DFT results

We ran r²SCAN on AlIr5Ti4 [P4/mmm, tetragonal] and found that its Ti 3d partial density of states at the Fermi level per eV per Ti atom is 1.34, its Ir 5d partial density of states at the Fermi level per eV per Ir atom is 0.78 and its Al 3p partial density of states at the Fermi level per eV per Al atom is 0.18.
We ran r²SCAN on Al2Ru3Ge [Cmmm, orthorhombic] and found that its Ru 4d partial density of states at the Fermi level per eV per Ru atom is 1.03, its Al 3p partial density of states at the Fermi level per eV per Al atom is 0.12, its Ge 4s partial density of states at the Fermi level per eV per Ge atom is 0.008 and its Ge 4p partial density of states at the Fermi level per eV per Ge atom is 0.11.